According to r²SCAN ΔSCF on r²SCAN+rVV10 geometries, a C atom (in C4F5; bonded to F and 2 C) of reacted octafluorocyclobutane (split into F (on Ti), C4F5 (on Ti) and 2 × F (on Si and Ti)) on clean (001)-oriented C54 TiSi₂ surface (θ = 0.64 nm⁻²) (remark: not checked against measurements; the thin slab distorts; the surface is metastable, as it has a lower form; other products may be lower) has a core-level C 1s binding-energy shift (relative to C bonded to 2 F and 2 C in gaseous C4F8, after adding the adsorbate-free surface's work function) of -7.38 eV, an initial-state part of the C 1s shift (relative to C bonded to 2 F and 2 C in gaseous C4F8, after adding the adsorbate-free surface's work function) of -4.05 eV and a final-state (screening) part of the C 1s shift (relative to C bonded to 2 F and 2 C in gaseous C4F8, after adding the adsorbate-free surface's work function) of -3.33 eV. At the rev-vdW-DF2 level, an adlayer of dmap on Si-terminated NiSi2(111) (1.15 nm² cell, dmap: 1-dimethylamino-2-propoxide) shows a work function Φ at 3.5 nm⁻² of 3.38 eV, a Δq_Bader per adsorbate (mean, negative for electron gain) at 3.5 nm⁻² of -0.83 e, a work function Φ at 4.3 nm⁻² of 3.29 eV, a Δq_Bader per adsorbate (mean, negative for electron gain) at 4.3 nm⁻² of -0.83 e, a work function Φ at 5.2 nm⁻² of 3.55 eV and a Δq_Bader per adsorbate (mean, negative for electron gain) at 5.2 nm⁻² of -0.81 e.